DFT results

r2SCAN gives a bromine substitutional on selenium in La5GaSe4 in I4/m (1 in 12) a density of states within about 0.4 eV of the Fermi level of 0.484 states/eV per atom.

HSE06 gives RuPd3Si2Ge2 in Pm a density of states within about 0.4 eV of the Fermi level of 0.203 states/eV per atom.

mBEEF gives an antimony substitutional on tin in Mg6Ag5Sn in Immm (1 in 4) a density of states within about 0.4 eV of the Fermi level of 0.268 states/eV per atom.

r2SCAN predicts that a neutral vacant nickel site (11-fold site) in LaPdNi4 in Cmmm (36-atom cell) has a density of states within about 0.4 eV of the Fermi level of 0.893 states/eV per atom, a spin polarisation near the Fermi level of -56.84 %, a net spin moment of the cell of 9.754 μB and a largest spin moment on one atom of 0.567 μB.

BEEF-vdW gives a tin substitutional on indium in Ag5ZnIn in P4/mmm (1 in 4) a density of states within about 0.4 eV of the Fermi level of 0.342 states/eV per atom.

HSEsol predicts that ordered Ru2Ta0.5Nb1.5C3 in P1 has a density of states within about 0.4 eV of the Fermi level of 0.286 states/eV per atom.

revTPSS gives Ba2YbReO6 in Fm-3m a density of states within about 0.4 eV of the Fermi level of 0.510 states/eV per atom.

optB88-vdW predicts that a germanium substitutional on titanium in Ti3Pt in Pm-3n (1 in 24) has a density of states within about 0.4 eV of the Fermi level of 1.165 states/eV per atom.

MN15-L gives a neutral vacant phosphorus site (7-fold site) in MgAuP in P3m1 (24-atom cell) (remark: doubtful) a density of states within about 0.4 eV of the Fermi level of 0.203 states/eV per atom.

vdW-DF3-opt1 gives a fluorine substitutional on boron in AlB2-type hafnium diboride in P6/mmm (1 in 16) a density of states within about 0.4 eV of the Fermi level of 0.184 states/eV per atom.

BEEF-vdW predicts that a lead substitutional on silicon in YRe4Si2 in P42/mnm (1 in 8) has a density of states within about 0.4 eV of the Fermi level of 0.483 states/eV per atom.

MVS gives a zirconium substitutional on aluminum (6-fold site) in delta-Pd2Al3 in P-3m1 (11.1% Zr) a density of states within about 0.4 eV of the Fermi level of 0.308 states/eV per atom.

PBEsol gives a neutral boron antisite on the nickel site in Hf3Rh3Ni2B in P-62m (27-atom cell) a density of states within about 0.4 eV of the Fermi level of 0.418 states/eV per atom.

PBEsol predicts that a neutral vacant silicon site (5-fold site) in Y2Pd4ZnSi3 in P-4m2 (30-atom cell) has a density of states within about 0.4 eV of the Fermi level of 0.526 states/eV per atom.

HSE03 predicts that a neutral vacant nitrogen site (site 4 of 5) in Ga6N5As in Cm (24-atom cell) has a density of states within about 0.4 eV of the Fermi level of 0.152 states/eV per atom.

r2SCAN predicts that Mn2IrCo2NiGa2 in P-4m2 has a density of states within about 0.4 eV of the Fermi level of 0.425 states/eV per atom, a spin polarisation near the Fermi level of 28.02 % and a largest spin moment on one atom of 3.432 μB.